Simulation summary

At the r²SCAN+U level, Ac2U2O7 (Fd-3m) shows a density-of-states mass of conduction electrons of 0.60 m0, an effective density of states in the conduction band at 300 K of 1.2e+19 cm⁻³, an energy distance to the next-lowest conduction band with the same spin orientation of 0.61 eV, a hole effective mass of 33 m0, an effective hole mass for density of states calculations of 16 m0 and a N_v at 300 K of 1.5e+21 cm⁻³. According to r²SCAN+rVV10, Fr₂LiGdCl₆ (Fm-3m, #225) has a density-of-states mass of conduction electrons of 27 m0, an effective density of states in the conduction band at 300 K of 3.5e+21 cm⁻³, an energy distance to the next-lowest conduction band with the same spin orientation of 0.06 eV, a separation between the spin-up and spin-down conduction band minima of 1.00 eV, a hole effective mass of 2.4 m0 and an effective hole mass for density of states calculations of 9.0 m0. According to r²SCAN+rVV10, ZnIn₂Te₂Se₂ (P1, #1) has a density-of-states mass of conduction electrons of 0.14 m0, an effective density of states in the conduction band at 300 K of 1.3e+18 cm⁻³, an energy separation to the next conduction band of 0.84 eV, a hole effective mass of 0.42 m0, an effective hole mass for density of states calculations of 0.82 m0 and a N_v at 300 K of 1.8e+19 cm⁻³. At the r²SCAN+U level, NaTiVF₆ (C2/c, #15) shows a density-of-states mass of conduction electrons of 41 m0, an effective density of states in the conduction band at 300 K of 6.6e+21 cm⁻³, an energy distance to the next-lowest conduction band with the same spin orientation of 0.00 eV, a separation between the spin-up and spin-down conduction band minima of 0.63 eV, an effective hole mass for density of states calculations of 34 m0 and a N_v at 300 K of 4.9e+21 cm⁻³. According to r2SCAN, MgCd₂(PO₄)₂ (P-1, #2) has a density-of-states mass of conduction electrons of 0.44 m0, an effective density of states in the conduction band at 300 K of 7.4e+18 cm⁻³, an energy separation to the next conduction band of 2.46 eV, a hole effective mass of 4.9 m0, an effective hole mass for density of states calculations of 10 m0 and a N_v at 300 K of 8.3e+20 cm⁻³. According to r²SCAN+rVV10, Cs₃PaU₂As₆ (C2/m, #12) has a density-of-states mass of conduction electrons of 15 m0, an effective density of states in the conduction band at 300 K of 1.4e+21 cm⁻³, an energy distance to the next-lowest conduction band with the same spin orientation of 0.00 eV, a hole effective mass of 1.7 m0, an effective hole mass for density of states calculations of 3.6 m0 and a N_v at 300 K of 1.7e+20 cm⁻³. At the r²SCAN+rVV10 level, BaIn2ThTe4 (P2/m) shows a density-of-states mass of conduction electrons of 1.1 m0, an effective density of states in the conduction band at 300 K of 2.9e+19 cm⁻³, an energy separation to the next conduction band of 0.56 eV, a hole effective mass of 0.28 m0, an effective hole mass for density of states calculations of 0.27 m0 and a N_v at 300 K of 3.6e+18 cm⁻³. According to r²SCAN+rVV10, C14H10O2N2Cl2 (P-1) has a density-of-states mass of conduction electrons of 2.7 m0, an effective density of states in the conduction band at 300 K of 1.1e+20 cm⁻³, an energy separation to the next conduction band of 1.44 eV, a hole effective mass of 2.4 m0, an effective hole mass for density of states calculations of 5.4 m0 and a N_v at 300 K of 3.1e+20 cm⁻³. At the r²SCAN+U level, MnInGaO₄ (Imma, #74) shows a density-of-states mass of conduction electrons of 0.26 m0, an effective density of states in the conduction band at 300 K of 3.3e+18 cm⁻³, an energy distance to the next-lowest conduction band with the same spin orientation of 2.51 eV, a hole effective mass of 1.9 m0, an effective hole mass for density of states calculations of 4.4 m0 and a N_v at 300 K of 2.3e+20 cm⁻³. At the r²SCAN+U level, RbCe2Br7 (Cmmm) shows a density-of-states mass of conduction electrons of 38 m0, an effective density of states in the conduction band at 300 K of 5.8e+21 cm⁻³, an energy distance to the next-lowest conduction band with the same spin orientation of 0.00 eV, an effective hole mass for density of states calculations of 30 m0, a N_v at 300 K of 4.1e+21 cm⁻³ and a valence-band separation E_v1 − E_v2 within the VBM spin channel of 0.00 eV. At the r2SCAN level, Rb₂Pu₃O₈(TeO₃)₂ (P-1, #2) shows a density-of-states mass of conduction electrons of 17 m0, an effective density of states in the conduction band at 300 K of 1.8e+21 cm⁻³, an energy distance to the next-lowest conduction band with the same spin orientation of 0.03 eV, a separation between the spin-up and spin-down conduction band minima of 0.01 eV, a hole effective mass of 5.1 m0 and an effective hole mass for density of states calculations of 6.0 m0. According to r2SCAN, KRuAsO₆ (P312, #149) has a density-of-states mass of conduction electrons of 4.7 m0, an effective density of states in the conduction band at 300 K of 2.6e+20 cm⁻³, an energy separation to the next conduction band of 0.41 eV, a hole effective mass of 2.0 m0, an effective hole mass for density of states calculations of 3.5 m0 and a N_v at 300 K of 1.6e+20 cm⁻³.